Computed values

Calculations on Cu on the Cr site in CrSnO2 (#194) (1 in 8) with hybrid DFT (HSE06) (remark: doubtful) yield a maximum local spin moment of 2.919 Bohr magnetons.
With DFT (r2SCAN), we obtain for Co2TiSnO6 (#146) a maximum local spin moment of 2.681 Bohr magnetons and an E_mix (ref. CoTiO3 and CoSnO3, both R-3) of 25.80 meV/atom.
Calculations on Cs4IrS2O2 (P-1) with HSEsol yield a maximum local spin moment of 0.456 Bohr magnetons.
Calculations on a (010)-oriented surface of BaMnF4 (#36) (22.6 Å film) with DFT (r2SCAN) (remark: not the ground state) yield a maximum local spin moment of 4.383 Bohr magnetons.
With hybrid DFT (HSE06), we obtain for a (110)-oriented surface of LiMnF4 (#14) (8.5 Å film) a maximum local spin moment of 3.465 Bohr magnetons.
With hybrid DFT (HSE06), we obtain for a (001)-oriented surface of K2VBr6 (#12) (11.8 Å film) a maximum local spin moment of 1.063 Bohr magnetons.
Calculations on Hf2TaTiO8 (#21) with hybrid DFT (HSE06) yield a maximum local spin moment of 0.883 Bohr magnetons.
Calculations on the (110) surface of UAu2Al2 (Cmme) (4.3 Å film) with DFT (PBEsol) (remark: not the ground state; doubtful: differences from other cells or methods may come from unequal k-meshes, smearings or other settings) yield a maximum local spin moment of 2.440 Bohr magnetons.
With hybrid DFT (HSE06), we obtain for NbMoSeTe3 (P3m1) a maximum local spin moment of 0.660 Bohr magnetons.
Calculations on AmSb (R-3m) with DFT (PBEsol) yield a maximum local spin moment of 6.214 Bohr magnetons.
With DFT (r2SCAN), we obtain for Ta on the Mg site (site 2 of 2) in beta-MgMoO4 (1 in 4) (remark: doubtful) a maximum local spin moment of 0.453 Bohr magnetons.
Calculations on Rb2NiBi2 (#63) with DFT (r2SCAN) yield a maximum local spin moment of 0.086 Bohr magnetons.
With r2SCAN+rVV10, we obtain for a sheet of CrAlSe3 (#36) (1 layer) a maximum local spin moment of 3.049 Bohr magnetons.
With DD-PBE0, we obtain for ZnVO3 (Cmcm) a maximum local spin moment of 1.023 Bohr magnetons.
Calculations on a (010)-oriented surface of TbHO2 (#11) (3.6 Å film) with DFT (PBEsol) yield a maximum local spin moment of 5.798 Bohr magnetons.
Calculations on C on the O site (site 4 of 5) in monoclinic InVO4 (#12) (1 in 16) with hybrid DFT (HSE06) (remark: doubtful: differences from other cells or methods may come from unequal k-meshes, smearings or other settings) yield a maximum local spin moment of 0.929 Bohr magnetons.
With v2-sregTM, we obtain for TbPtSb (#216) a maximum local spin moment of 5.843 Bohr magnetons.
Calculations on a (100)-oriented surface of Fe5Co3 (#139) (7.9 Å film) with HISS yield a maximum local spin moment of 3.317 Bohr magnetons.
With r2SCAN+rVV10, we obtain for Rb3CrH6 (Fm-3m) a maximum local spin moment of 2.328 Bohr magnetons.
With rMS-RPBEl, we obtain for a (001)-oriented surface of CuTa2O6 (#2) (11.9 Å film) (remark: not the ground state) a maximum local spin moment of 0.679 Bohr magnetons.
Calculations on the (10-10) surface of CsNiI3 (P63/mmc) (20.5 Å film) with DFT (r2SCAN) (remark: not the ground state) yield a maximum local spin moment of 1.442 Bohr magnetons.
With DFT (PBEsol), we obtain for MnHgC4N4S4 (#82) a maximum local spin moment of 3.852 Bohr magnetons.
Calculations on Pb on the Nb site in BaNb2O6 (#55) (25% Pb) with DD-RSH-CAM yield a maximum local spin moment of 0.513 Bohr magnetons.
Calculations on a (11-20)-oriented surface of NdTlS2 (#166) (4.1 Å film) with PBEsol+SOC yield a maximum local spin moment of 2.863 Bohr magnetons and a magnitude of the largest atomic orbital magnetic moment of 1.879 Bohr magnetons.